LiLuS2 in R-3m by DD-RSH-CAM with spin-orbit coupling -> calculated excess of the least direct gap over the band gap by DD-RSH-CAM 1.24 eV
MgFeTi2O6 in R3 by DFT (PBE) -> density 4.28 g/cm³, energy above competing phases 60 meV/atom, cohesive energy 6.13 eV/atom, states at Fermi level 0.19 per eV per atom
K2SnSe3 in P-1 by DFT (r2SCAN) -> formation energy -1.05 eV/atom
WRe3Co2B3 in Amm2 by DFT (r2SCAN) -> formation energy -0.10 eV/atom